Relaxed structures from a DFT study of Au at the Σ5 (001) twist grain boundary in fcc Cu

They can include metastable forms and reference structures, such as a clean host or a free molecule. Learned potentials proposed many of the starting structures, and made any amorphous part.

A periodic cell (AuCu149), relaxed in r2SCAN with the first 20 atoms held:
150
Lattice="5.6536 5.6536 0 -5.6536 5.6536 0 -2.8221 -0.5261 27.4167" pbc="T T T"
Cu 0.778 2.521 0.184
Cu -0.217 4.824 0.183
Cu -3.695 6.005 0.18
Cu 1.959 6.004 0.18
Cu -1.391 6.999 0.187
Cu 4.263 6.999 0.187
Cu 0.778 8.175 0.184
Cu -0.217 10.479 0.183
Cu -1.39 2.632 25.441
Cu -3.695 3.625 25.447
Cu -5.87 4.803 25.442
Cu -0.216 4.804 25.442
Cu -4.876 7.107 25.445
Cu 0.778 7.106 25.445
Cu -1.39 8.286 25.441
Cu -3.695 9.279 25.447
Cu -2.543 0.307 25.665
Cu -2.543 5.96 25.665
Cu -5.37 3.142 27.379
Cu 0.284 3.142 27.379
Cu -0.875 3.119 1.918
Cu -4.217 4.23 1.916
Cu 1.437 4.23 1.916
Cu -1.99 5.346 1.917
Cu 3.663 5.346 1.917
Cu -3.102 7.656 1.918
Cu 2.551 7.656 1.919
Cu -0.875 8.773 1.918
Cu 0.283 0.847 1.98
Cu 0.283 6.501 1.98
Cu -1.423 1.414 3.718
Cu 0.846 2.553 3.718
Cu -2.547 3.676 3.728
Cu 3.107 3.675 3.728
Cu -0.286 4.798 3.717
Cu -3.669 5.936 3.718
Cu 1.984 5.935 3.719
Cu -1.423 7.068 3.718
Cu 0.845 8.207 3.718
Cu -0.286 10.452 3.717
Cu 0.279 0.849 5.498
Cu -0.85 3.11 5.509
Cu -4.244 4.245 5.509
Cu 1.409 4.244 5.509
Cu -1.98 5.371 5.509
Cu 3.673 5.37 5.509
Cu 0.278 6.502 5.498
Cu -3.114 7.634 5.508
Cu 2.539 7.634 5.505
Cu -0.851 8.764 5.509
Cu -1.418 1.412 7.289
Cu 0.842 2.546 7.292
Cu -2.546 3.676 7.291
Cu -0.286 4.809 7.299
Cu -3.681 5.94 7.292
Cu 1.971 5.941 7.289
Cu -1.417 7.068 7.292
Cu 0.844 8.201 7.289
Cu -2.548 9.331 7.294
Cu -0.286 10.463 7.299
Cu -0.856 3.103 9.081
Cu -4.237 4.241 9.081
Cu 1.411 4.247 9.08
Cu -1.988 5.372 9.08
Cu 3.66 5.379 9.081
Cu -5.379 6.509 9.081
Cu 0.281 6.515 9.082
Cu -3.115 7.636 9.074
Cu 2.539 7.636 9.071
Cu -0.85 8.762 9.08
Cu -5.943 4.81 10.831
Cu -0.29 4.81 10.831
Cu -1.451 1.421 10.89
Cu 0.84 2.542 10.867
Cu -2.552 3.649 10.888
Cu -3.674 5.938 10.868
Cu 1.975 5.972 10.889
Cu -1.417 7.079 10.868
Cu 0.874 8.2 10.889
Cu -2.557 9.336 10.866
Cu -0.787 3.119 12.637
Cu -4.251 4.312 12.636
Cu 3.669 5.308 12.64
Cu 0.21 6.504 12.639
Cu 1.357 4.362 12.653
Cu -1.939 5.259 12.657
Cu -5.495 6.459 12.657
Cu -0.737 8.818 12.656
Cu -3.115 1.987 12.865
Au -3.116 7.641 12.89
Cu -5.94 4.82 14.598
Cu -0.286 4.821 14.598
Cu -1.445 2.508 14.814
Cu -3.622 3.667 14.811
Cu 2.022 3.707 14.847
Cu 3.054 5.982 14.813
Cu -4.823 7.128 14.848
Cu 0.872 7.14 14.81
Cu -2.589 5.941 14.851
Cu -1.405 8.171 14.85
Cu -0.848 0.847 16.561
Cu -3.113 1.997 16.613
Cu 0.265 3.155 16.559
Cu -1.961 4.26 16.561
Cu -4.271 5.373 16.559
Cu 1.391 5.387 16.559
Cu -0.833 6.493 16.56
Cu -3.113 7.651 16.612
Cu 0.279 8.801 16.559
Cu -1.954 9.928 16.561
Cu 1.976 3.7 18.35
Cu -2.546 5.947 18.348
Cu -4.816 7.087 18.35
Cu -1.407 8.217 18.35
Cu -1.409 2.564 18.356
Cu -3.678 3.698 18.356
Cu -5.937 4.823 18.364
Cu -0.283 4.823 18.364
Cu 3.108 5.949 18.355
Cu 0.84 7.086 18.356
Cu -0.85 0.868 20.137
Cu -3.112 1.997 20.131
Cu -5.372 3.128 20.146
Cu 0.284 3.128 20.145
Cu -1.978 4.259 20.136
Cu -4.241 5.391 20.135
Cu 1.412 5.389 20.136
Cu -0.852 6.522 20.136
Cu -3.112 7.651 20.125
Cu -1.979 9.91 20.135
Cu -2.546 0.302 21.909
Cu -1.422 2.562 21.92
Cu -3.667 3.694 21.919
Cu -5.937 4.832 21.921
Cu -0.283 4.833 21.92
Cu -2.546 5.957 21.909
Cu -4.805 7.079 21.919
Cu 0.848 7.079 21.919
Cu -1.423 8.216 21.92
Cu -3.667 9.347 21.919
Cu -3.101 1.973 23.714
Cu -5.37 3.129 23.652
Cu 0.284 3.129 23.652
Cu -1.99 4.285 23.714
Cu -4.215 5.4 23.716
Cu 1.439 5.4 23.715
Cu -6.527 6.512 23.713
Cu -0.873 6.511 23.713
Cu -3.101 7.627 23.715
Cu -1.989 9.938 23.714

A periodic cell (AuCu149), relaxed in r2SCAN with the first 20 atoms held:
150
Lattice="5.6536 5.6536 0 -5.6536 5.6536 0 -2.8221 -0.5261 27.4167" pbc="T T T"
Cu 0.778 2.521 0.184
Cu -0.217 4.824 0.183
Cu -3.695 6.005 0.18
Cu 1.959 6.004 0.18
Cu -1.391 6.999 0.187
Cu 4.263 6.999 0.187
Cu 0.778 8.175 0.184
Cu -0.217 10.479 0.183
Cu -1.39 2.632 25.441
Cu -3.695 3.625 25.447
Cu -5.87 4.803 25.442
Cu -0.216 4.804 25.442
Cu -4.876 7.107 25.445
Cu 0.778 7.106 25.445
Cu -1.39 8.286 25.441
Cu -3.695 9.279 25.447
Cu -2.543 0.307 25.665
Cu -2.543 5.96 25.665
Cu -5.37 3.142 27.379
Cu 0.284 3.142 27.379
Cu -0.875 3.119 1.918
Cu -4.217 4.23 1.916
Cu 1.437 4.23 1.916
Cu -1.99 5.346 1.917
Cu 3.664 5.346 1.917
Cu -3.102 7.656 1.919
Cu 2.552 7.656 1.918
Cu -0.875 8.772 1.918
Cu 0.283 0.847 1.98
Cu 0.283 6.501 1.98
Cu -1.422 1.414 3.718
Cu 0.846 2.553 3.718
Cu -2.546 3.675 3.728
Cu 3.108 3.676 3.728
Cu -0.285 4.798 3.717
Cu -3.669 5.936 3.718
Cu 1.985 5.936 3.718
Cu -1.422 7.067 3.718
Cu 0.846 8.207 3.718
Cu -0.285 10.452 3.717
Cu 0.279 0.849 5.498
Cu -0.85 3.111 5.508
Cu -4.243 4.244 5.509
Cu 1.41 4.244 5.508
Cu -1.978 5.371 5.508
Cu 3.674 5.371 5.509
Cu 0.279 6.502 5.498
Cu -3.113 7.634 5.507
Cu 2.54 7.634 5.507
Cu -0.85 8.763 5.508
Cu -1.416 1.414 7.289
Cu 0.843 2.548 7.291
Cu -2.545 3.678 7.293
Cu -0.285 4.809 7.302
Cu -3.679 5.94 7.29
Cu 1.973 5.94 7.291
Cu -1.415 7.066 7.291
Cu 0.844 8.199 7.29
Cu -2.547 9.331 7.292
Cu -0.285 10.463 7.296
Cu -0.851 3.105 9.084
Cu -4.239 4.243 9.077
Cu 1.416 4.244 9.084
Cu -1.99 5.375 9.084
Cu 3.666 5.376 9.077
Cu -5.374 6.511 9.078
Cu 0.279 6.513 9.085
Cu -3.114 7.636 9.07
Cu 2.541 7.636 9.07
Cu -0.852 8.76 9.077
Cu -5.942 4.81 10.825
Cu -0.288 4.81 10.825
Cu -1.438 1.42 10.881
Cu 0.872 2.533 10.879
Cu -2.564 3.652 10.879
Cu -3.678 5.96 10.879
Cu 1.99 5.968 10.879
Cu -1.446 7.088 10.88
Cu 0.864 8.201 10.878
Cu -2.55 9.314 10.878
Cu -0.806 3.103 12.596
Cu -4.274 4.299 12.63
Cu 1.42 4.29 12.592
Cu -1.999 5.331 12.596
Cu 3.695 5.32 12.633
Cu -5.43 6.479 12.632
Cu 0.234 6.521 12.594
Cu -0.797 8.796 12.631
Cu -3.113 1.987 12.845
Cu -3.114 7.641 12.845
Cu -5.94 4.821 14.579
Au -0.285 4.821 14.551
Cu -1.466 2.447 14.791
Cu 2.094 3.646 14.786
Cu -3.611 3.691 14.805
Cu -2.661 6.002 14.789
Cu 3.043 5.958 14.806
Cu -4.805 7.151 14.803
Cu 0.893 7.201 14.785
Cu -1.42 8.15 14.808
Cu -4.274 5.387 16.549
Cu 0.279 8.813 16.549
Cu -0.847 0.835 16.55
Cu -3.113 1.997 16.608
Cu 0.275 3.125 16.571
Cu -1.983 4.265 16.572
Cu 1.413 5.382 16.57
Cu -0.842 6.522 16.571
Cu -3.112 7.651 16.607
Cu -1.949 9.914 16.55
Cu -1.41 2.561 18.353
Cu -3.68 3.702 18.352
Cu 1.98 3.696 18.353
Cu -5.937 4.823 18.362
Cu -0.283 4.823 18.358
Cu 3.111 5.945 18.351
Cu -2.549 5.951 18.351
Cu -4.817 7.083 18.353
Cu 0.842 7.089 18.353
Cu -1.405 8.22 18.352
Cu -0.851 0.867 20.137
Cu -3.112 1.997 20.127
Cu -5.37 3.129 20.147
Cu 0.282 3.128 20.144
Cu -1.978 4.258 20.133
Cu -4.242 5.39 20.137
Cu 1.413 5.389 20.134
Cu -0.85 6.522 20.134
Cu -3.112 7.651 20.127
Cu -1.977 9.91 20.137
Cu -2.546 0.302 21.909
Cu -1.422 2.563 21.919
Cu -3.666 3.694 21.919
Cu -5.937 4.833 21.922
Cu -0.283 4.832 21.919
Cu -2.545 5.956 21.909
Cu -4.805 7.08 21.919
Cu 0.848 7.078 21.919
Cu -1.422 8.215 21.919
Cu -3.667 9.347 21.918
Cu -3.101 1.973 23.714
Cu -5.369 3.128 23.651
Cu 0.284 3.129 23.652
Cu -1.989 4.285 23.714
Cu -4.214 5.4 23.715
Cu 1.439 5.4 23.716
Cu -6.527 6.512 23.713
Cu -0.873 6.511 23.713
Cu -3.101 7.627 23.714
Cu -1.99 9.938 23.714

A periodic cell (AuCu149), relaxed in r2SCAN with the first 20 atoms held:
150
Lattice="5.6536 5.6536 0 -5.6536 5.6536 0 -2.8221 -0.5261 27.4167" pbc="T T T"
Cu 0.778 2.521 0.184
Cu -0.217 4.824 0.183
Cu -3.695 6.005 0.18
Cu 1.959 6.004 0.18
Cu -1.391 6.999 0.187
Cu 4.263 6.999 0.187
Cu 0.778 8.175 0.184
Cu -0.217 10.479 0.183
Cu -1.39 2.632 25.441
Cu -3.695 3.625 25.447
Cu -5.87 4.803 25.442
Cu -0.216 4.804 25.442
Cu -4.876 7.107 25.445
Cu 0.778 7.106 25.445
Cu -1.39 8.286 25.441
Cu -3.695 9.279 25.447
Cu -2.543 0.307 25.665
Cu -2.543 5.96 25.665
Cu -5.37 3.142 27.379
Cu 0.284 3.142 27.379
Cu -0.873 3.106 1.917
Cu -4.214 4.217 1.914
Cu 1.439 4.216 1.913
Cu -1.988 5.332 1.914
Cu 3.666 5.332 1.913
Cu -3.1 7.642 1.919
Cu 2.554 7.642 1.918
Cu -0.873 8.759 1.917
Cu 0.285 0.834 1.978
Cu 0.285 6.487 1.979
Cu -1.419 1.387 3.714
Cu 0.85 2.528 3.716
Cu -2.542 3.65 3.725
Cu 3.111 3.65 3.725
Cu -0.281 4.772 3.714
Cu -3.665 5.91 3.716
Cu 1.989 5.909 3.715
Cu -1.419 7.041 3.715
Cu 0.85 8.181 3.715
Cu -0.281 10.426 3.713
Cu 0.284 0.81 5.493
Cu -0.845 3.071 5.505
Cu -4.239 4.206 5.504
Cu 1.415 4.205 5.506
Cu -1.974 5.333 5.503
Cu 3.679 5.331 5.504
Cu 0.286 6.464 5.494
Cu -3.108 7.597 5.503
Cu 2.546 7.595 5.502
Cu -0.844 8.726 5.504
Cu -1.411 1.36 7.284
Cu 0.848 2.494 7.287
Cu -2.542 3.627 7.286
Cu -0.279 4.757 7.293
Cu -3.674 5.892 7.282
Cu 1.981 5.888 7.286
Cu -1.406 7.017 7.281
Cu 0.853 8.15 7.286
Cu -2.538 9.28 7.289
Cu -0.278 10.411 7.295
Cu -0.856 3.041 9.072
Cu -4.225 4.188 9.076
Cu 1.419 4.177 9.072
Cu -1.982 5.319 9.069
Cu 3.674 5.308 9.081
Cu -5.37 6.447 9.077
Cu 0.287 6.448 9.075
Cu -3.1 7.568 9.061
Cu 2.549 7.571 9.068
Cu -0.835 8.693 9.076
Cu -5.907 4.73 10.819
Cu -0.305 4.731 10.814
Cu -1.442 1.364 10.883
Cu 0.857 2.462 10.855
Cu -2.555 3.602 10.881
Cu -3.64 5.911 10.882
Cu 1.965 5.874 10.862
Cu -1.405 7.002 10.894
Cu 0.897 8.118 10.875
Cu -2.548 9.193 10.854
Cu -0.829 3.051 12.63
Cu 1.301 4.144 12.603
Cu -4.243 4.267 12.627
Cu 0.266 6.367 12.629
Cu -5.36 6.458 12.625
Cu -1.952 5.251 12.658
Cu -0.671 8.624 12.671
Au 3.662 5.191 12.756
Cu -3.146 1.997 12.882
Cu -3.072 7.592 12.852
Cu -0.292 4.847 14.596
Cu -5.861 4.86 14.656
Cu -1.436 2.575 14.847
Cu -3.598 3.715 14.818
Cu 2.038 3.773 14.812
Cu -2.608 6.021 14.804
Cu -4.786 7.234 14.784
Cu 0.806 7.223 14.781
Cu -1.48 8.231 14.839
Cu 3.02 6.103 14.939
Cu -0.859 6.553 16.547
Cu -0.82 0.906 16.567
Cu -3.138 2.074 16.643
Cu 0.277 3.206 16.558
Cu -1.957 4.325 16.566
Cu -4.255 5.434 16.553
Cu 1.353 5.443 16.566
Cu -3.129 7.705 16.607
Cu 0.264 8.854 16.562
Cu -1.965 9.979 16.572
Cu -2.553 0.343 18.347
Cu -1.407 2.61 18.356
Cu 1.969 3.746 18.355
Cu -3.684 3.752 18.365
Cu -5.939 4.87 18.363
Cu -0.293 4.87 18.368
Cu -2.55 5.996 18.354
Cu -4.813 7.13 18.359
Cu 0.822 7.132 18.361
Cu -1.418 8.261 18.352
Cu -0.855 0.903 20.137
Cu -3.117 2.031 20.127
Cu -5.378 3.164 20.149
Cu 0.28 3.163 20.148
Cu -1.982 4.293 20.14
Cu -4.245 5.427 20.142
Cu 1.408 5.425 20.137
Cu -0.857 6.557 20.142
Cu -3.115 7.687 20.131
Cu -1.983 9.947 20.134
Cu -2.549 0.325 21.91
Cu -1.426 2.586 21.921
Cu -3.67 3.717 21.92
Cu -5.941 4.856 21.923
Cu -0.286 4.855 21.923
Cu -2.549 5.98 21.913
Cu -4.809 7.103 21.921
Cu 0.846 7.102 21.92
Cu -1.426 8.241 21.923
Cu -3.669 9.372 21.921
Cu -3.103 1.986 23.714
Cu -5.371 3.141 23.653
Cu 0.282 3.142 23.653
Cu -1.991 4.297 23.716
Cu -4.217 5.412 23.717
Cu 1.438 5.412 23.717
Cu -6.529 6.524 23.714
Cu -0.875 6.524 23.714
Cu -3.103 7.639 23.715
Cu -1.991 9.951 23.717

A periodic cell (AuCu149), relaxed in r2SCAN with the first 20 atoms held:
150
Lattice="5.6536 5.6536 0 -5.6536 5.6536 0 -2.8221 -0.5261 27.4167" pbc="T T T"
Cu 0.778 2.521 0.184
Cu -0.217 4.824 0.183
Cu -3.695 6.005 0.18
Cu 1.959 6.004 0.18
Cu -1.391 6.999 0.187
Cu 4.263 6.999 0.187
Cu 0.778 8.175 0.184
Cu -0.217 10.479 0.183
Cu -1.39 2.632 25.441
Cu -3.695 3.625 25.447
Cu -5.87 4.803 25.442
Cu -0.216 4.804 25.442
Cu -4.876 7.107 25.445
Cu 0.778 7.106 25.445
Cu -1.39 8.286 25.441
Cu -3.695 9.279 25.447
Cu -2.543 0.307 25.665
Cu -2.543 5.96 25.665
Cu -5.37 3.142 27.379
Cu 0.284 3.142 27.379
Cu -0.877 3.104 1.917
Cu -4.218 4.216 1.915
Cu 1.435 4.216 1.915
Cu -1.992 5.331 1.914
Cu 3.662 5.331 1.914
Cu -3.104 7.641 1.919
Cu 2.55 7.641 1.919
Cu -0.877 8.758 1.917
Cu 0.281 0.832 1.979
Cu 0.281 6.486 1.979
Cu -1.426 1.385 3.716
Cu 0.842 2.525 3.716
Cu -2.55 3.647 3.725
Cu 3.104 3.648 3.726
Cu -0.289 4.77 3.714
Cu -3.673 5.907 3.717
Cu 1.981 5.907 3.717
Cu -1.427 7.039 3.716
Cu 0.842 8.18 3.716
Cu -0.289 10.424 3.715
Cu 0.273 0.807 5.496
Cu -0.855 3.068 5.505
Cu -4.25 4.203 5.507
Cu 1.404 4.201 5.505
Cu -1.985 5.328 5.505
Cu 3.669 5.329 5.506
Cu 0.273 6.461 5.492
Cu -3.12 7.592 5.503
Cu 2.535 7.593 5.503
Cu -0.856 8.724 5.506
Cu -1.424 1.358 7.287
Cu 0.836 2.491 7.291
Cu -2.553 3.623 7.288
Cu -0.291 4.753 7.294
Cu -3.688 5.886 7.288
Cu 1.963 5.886 7.282
Cu -1.423 7.01 7.282
Cu 0.837 8.145 7.284
Cu -2.557 9.275 7.288
Cu -0.293 10.409 7.299
Cu -0.864 3.037 9.077
Cu -4.242 4.176 9.075
Cu 1.401 4.179 9.08
Cu -1.992 5.31 9.072
Cu 3.643 5.308 9.069
Cu -5.385 6.442 9.084
Cu 0.271 6.442 9.077
Cu -3.119 7.567 9.068
Cu 2.526 7.567 9.063
Cu -0.862 8.685 9.066
Cu -5.972 4.71 10.793
Cu -0.31 4.733 10.83
Cu -1.481 1.341 10.871
Cu 0.856 2.457 10.864
Cu -2.557 3.578 10.878
Cu -3.654 5.878 10.872
Cu 1.96 5.884 10.891
Cu -1.434 7.005 10.884
Cu 0.863 8.112 10.871
Cu -2.57 9.238 10.872
Cu -5.472 6.333 12.504
Cu -0.796 3.012 12.626
Cu -4.27 4.208 12.593
Cu 1.338 4.204 12.601
Cu 0.211 6.417 12.639
Cu -0.776 8.725 12.622
Cu -1.968 5.199 12.661
Cu 3.621 5.21 12.664
Cu -3.122 1.94 12.845
Cu -3.035 7.581 12.783
Cu -5.973 4.794 14.559
Cu -0.246 4.854 14.591
Au -4.815 7.254 14.68
Cu -1.524 2.647 14.837
Cu -3.651 3.748 14.809
Cu 2.155 3.827 14.769
Cu -2.528 5.993 14.818
Cu 3.095 6.08 14.813
Cu 0.875 7.197 14.78
Cu -1.416 8.183 14.816
Cu 1.421 5.447 16.543
Cu -0.858 0.918 16.574
Cu -3.129 2.063 16.621
Cu 0.282 3.253 16.579
Cu -1.967 4.331 16.581
Cu -4.266 5.431 16.552
Cu -0.81 6.539 16.556
Cu -3.08 7.718 16.616
Cu 0.275 8.846 16.554
Cu -1.929 9.983 16.562
Cu -4.807 7.14 18.35
Cu -2.539 0.346 18.355
Cu -1.405 2.618 18.357
Cu -3.682 3.752 18.358
Cu 1.992 3.752 18.355
Cu -5.929 4.876 18.363
Cu -0.27 4.878 18.369
Cu -2.541 6.001 18.352
Cu 0.846 7.13 18.361
Cu -1.395 8.261 18.355
Cu -0.844 0.908 20.137
Cu -3.108 2.037 20.13
Cu -5.367 3.166 20.15
Cu 0.289 3.167 20.146
Cu -1.975 4.298 20.136
Cu -4.237 5.431 20.138
Cu 1.421 5.427 20.142
Cu -0.846 6.559 20.141
Cu -3.106 7.69 20.129
Cu -1.97 9.949 20.137
Cu -2.54 0.328 21.91
Cu -1.419 2.589 21.92
Cu -3.663 3.721 21.92
Cu -5.932 4.859 21.923
Cu -0.28 4.857 21.922
Cu -2.543 5.982 21.911
Cu -4.802 7.106 21.92
Cu 0.852 7.105 21.922
Cu -1.42 8.243 21.922
Cu -3.663 9.374 21.921
Cu -3.099 1.987 23.713
Cu -5.367 3.143 23.653
Cu 0.286 3.142 23.653
Cu -1.988 4.298 23.716
Cu -4.213 5.413 23.717
Cu 1.441 5.413 23.716
Cu -6.525 6.526 23.713
Cu -0.872 6.525 23.713
Cu -3.099 7.64 23.714
Cu -1.988 9.952 23.716

A periodic cell (AuCu149), relaxed in r2SCAN with the first 20 atoms held:
150
Lattice="5.6536 5.6536 0 -5.6536 5.6536 0 -2.8221 -0.5261 27.4167" pbc="T T T"
Cu 0.778 2.521 0.184
Cu -0.217 4.824 0.183
Cu -3.695 6.005 0.18
Cu 1.959 6.004 0.18
Cu -1.391 6.999 0.187
Cu 4.263 6.999 0.187
Cu 0.778 8.175 0.184
Cu -0.217 10.479 0.183
Cu -1.39 2.632 25.441
Cu -3.695 3.625 25.447
Cu -5.87 4.803 25.442
Cu -0.216 4.804 25.442
Cu -4.876 7.107 25.445
Cu 0.778 7.106 25.445
Cu -1.39 8.286 25.441
Cu -3.695 9.279 25.447
Cu -2.543 0.307 25.665
Cu -2.543 5.96 25.665
Cu -5.37 3.142 27.379
Cu 0.284 3.142 27.379
Cu -0.889 3.117 1.915
Cu -4.23 4.228 1.916
Cu 1.424 4.228 1.916
Cu -2.003 5.343 1.915
Cu 3.651 5.343 1.914
Cu -3.115 7.654 1.917
Cu 2.539 7.654 1.918
Cu -0.888 8.77 1.915
Cu 0.27 0.845 1.979
Cu 0.27 6.498 1.979
Cu -1.448 1.409 3.714
Cu 0.819 2.549 3.715
Cu -2.572 3.671 3.726
Cu 3.082 3.671 3.725
Cu -0.312 4.793 3.715
Cu -3.694 5.931 3.716
Cu 1.96 5.931 3.717
Cu -1.448 7.063 3.715
Cu 0.82 8.203 3.715
Cu -0.312 10.448 3.714
Cu 0.24 0.843 5.494
Cu -0.889 3.104 5.506
Cu -4.282 4.238 5.504
Cu 1.372 4.236 5.505
Cu -2.018 5.365 5.506
Cu 3.637 5.364 5.505
Cu 0.241 6.496 5.492
Cu -3.152 7.627 5.502
Cu 2.503 7.628 5.503
Cu -0.888 8.758 5.504
Cu -1.467 1.404 7.288
Cu 0.792 2.538 7.287
Cu -2.598 3.671 7.29
Cu -0.336 4.802 7.294
Cu -3.734 5.933 7.285
Cu 1.924 5.928 7.281
Cu -1.466 7.06 7.284
Cu 0.795 8.192 7.283
Cu -2.596 9.319 7.288
Cu -0.336 10.454 7.296
Cu -0.918 3.1 9.073
Cu -4.304 4.236 9.077
Cu 1.352 4.234 9.074
Cu -2.055 5.377 9.072
Cu 3.599 5.356 9.076
Cu -5.441 6.5 9.082
Cu 0.223 6.501 9.07
Cu -3.178 7.624 9.068
Cu 2.473 7.619 9.062
Cu -0.908 8.742 9.076
Cu -6.022 4.772 10.819
Cu -0.367 4.823 10.814
Cu -1.558 1.414 10.857
Cu 0.779 2.554 10.861
Cu -2.635 3.663 10.855
Cu 1.904 5.925 10.894
Cu -3.733 5.961 10.883
Cu -1.496 7.075 10.884
Cu 0.814 8.159 10.881
Cu -2.632 9.277 10.875
Cu -0.952 3.219 12.603
Cu -4.297 4.225 12.621
Cu 1.267 4.254 12.627
Cu -2.051 5.347 12.633
Cu -0.829 8.762 12.628
Cu 3.523 5.191 12.676
Cu 0.154 6.471 12.658
Au -5.558 6.51 12.754
Cu -3.161 1.943 12.853
Cu -3.101 7.671 12.884
Cu -0.258 4.825 14.595
Cu -5.9 4.741 14.657
Cu -1.337 2.502 14.815
Cu -3.524 3.673 14.784
Cu 2.119 3.735 14.781
Cu -2.529 5.976 14.846
Cu 3.127 6.019 14.839
Cu 0.914 7.15 14.8
Cu -1.394 8.139 14.822
Cu -4.658 7.176 14.936
Cu 1.446 5.399 16.546
Cu -0.779 0.851 16.573
Cu -3.055 2.015 16.607
Cu 0.337 3.187 16.567
Cu -1.9 4.264 16.559
Cu -4.2 5.361 16.565
Cu -0.78 6.498 16.565
Cu -3.034 7.677 16.643
Cu 0.329 8.794 16.554
Cu -1.906 9.93 16.565
Cu -4.764 7.094 18.349
Cu -2.5 0.306 18.351
Cu -1.358 2.572 18.355
Cu -3.631 3.699 18.359
Cu 2.024 3.717 18.362
Cu -5.888 4.826 18.363
Cu -0.235 4.834 18.368
Cu -2.497 5.949 18.355
Cu 0.889 7.091 18.356
Cu -1.352 8.224 18.365
Cu -0.812 0.874 20.134
Cu -3.074 2.001 20.131
Cu 0.32 3.133 20.147
Cu -1.942 4.262 20.138
Cu -4.205 5.395 20.136
Cu 1.449 5.397 20.142
Cu -0.813 6.527 20.141
Cu -3.076 7.657 20.126
Cu -1.94 9.919 20.139
Cu -5.332 3.133 20.152
Cu -2.52 0.306 21.912
Cu -1.397 2.565 21.921
Cu -3.641 3.698 21.922
Cu -5.911 4.837 21.923
Cu -0.258 4.835 21.923
Cu -2.522 5.96 21.91
Cu -4.78 7.082 21.92
Cu 0.874 7.083 21.923
Cu -1.399 8.22 21.92
Cu -3.642 9.35 21.921
Cu -3.088 1.975 23.716
Cu -5.357 3.131 23.653
Cu 0.297 3.13 23.653
Cu -1.976 4.287 23.715
Cu -4.201 5.402 23.718
Cu 1.452 5.401 23.718
Cu -6.514 6.514 23.713
Cu -0.861 6.514 23.712
Cu -3.088 7.629 23.716
Cu -1.976 9.94 23.715
